CoPt3Cu3 in R3m, (11-20) surface, 4.0 Å film
functional: r2SCAN
N(E) within ~0.2 eV of E<sub>F</sub>: 0.754 states/eV per atom
DOS spin polarization near E<sub>F</sub>: -42.65 %
largest local magnetic moment (spin contribution): 2.082 μ_B

InAl<sub>4</sub>P<sub>2</sub>As<sub>3</sub> in Cm
functional: PBEsol
computed E<sub>g</sub>^dir: 1.786 eV

GeSi5 in P-6m2, neutral Si vacancy (site 2 of 5), 48-atom cell, Ge-rich
functional: PBEsol
defect formation enthalpy ΔH<sub>f</sub>: 2.45 eV

V<sub>8</sub>Cr in I4/mmm, (100)-oriented surface, 8.8 Å thin film
functional: HSE06
computed bandgap: 0.00 eV